DFT results

Calculations on the reaction CH3CHC* → CH2CHC* + H* on Rh(100) with harmonic transition-state theory on r²SCAN+rVV10//rev-vdW-DF2 (remark: the same calculation in rev-vdW-DF2 missed its lab check on barriers) yield a log10 k_fwd (s⁻¹) at 200 °C of 8.7, a log10 k_fwd (s⁻¹) at 300 °C of 9.4, a log10 k_fwd (s⁻¹) at 400 °C of 9.9 and a 300 °C reverse rate constant per site at unit coverages, log10(k/s⁻¹) of 7.1.
With harmonic transition-state theory on RPBE//rev-vdW-DF2, we obtain for Si₂H₆* → SiH₃SiH₂* + H* on F-precovered, Si-terminated tetragonal WSi₂(112) (16.9 F/nm²) (surface cell area 1.24 nm²) (remark: the surface itself rearranges; the layer rearranges into a lower form than its reference; the layer has a lower arrangement that the search missed; counts from the reactant's rearranged layer; the top may be too high, as its layer is in a higher form than the reactant's; may include a further rebuilding of the surface; the reactant is unbound in this method, so this means little) a log10 k_fwd (s⁻¹) at 200 °C of -11.5, a log10 k_fwd (s⁻¹) at 300 °C of -7.5 and a log10 k_fwd (s⁻¹) at 400 °C of -4.6.
With harmonic transition-state theory on optB88-vdW//rev-vdW-DF2, we obtain for the reaction TiCpCl3* → Ti(cyclo[CCHCHCHCH])Cl3* + H* on Si-terminated C54-TiSi2(111) precovered with 17.6 Ti per nm² (surface cell area 1.36 nm²) (remark: the same calculation in rev-vdW-DF2 missed its lab check on clean surfaces' barriers; the program warned about an electronic state; an adsorbed state may be short-lived; it may split as it lands; only an estimate, as no saddle converged; may be too fast, as any rise to the separated fragments isn't counted; further bonds break past the saddle) a log10 k_fwd (s⁻¹) at 200 °C of 9.3, a log10 k_fwd (s⁻¹) at 300 °C of 10.0 and a log10 k_fwd (s⁻¹) at 400 °C of 10.5.
Calculations on CH₃CH(CH₃)OH* dissociating to CH₃CH(CH₂)OH* + H* on Ru(0001) at 1.9 chd/nm² (1.59 nm² cell, chd: 1,3-cyclohexadiene) with harmonic transition-state theory on optB88-vdW//rev-vdW-DF2 (remark: the same calculation in rev-vdW-DF2 missed its lab check on clean surfaces' barriers; may be too fast, as any rise to the separated fragments isn't counted) yield a log10 k_fwd (s⁻¹) at 200 °C of 4.1, a log10 k_fwd (s⁻¹) at 300 °C of 5.5 and a log10 k_fwd (s⁻¹) at 400 °C of 6.5.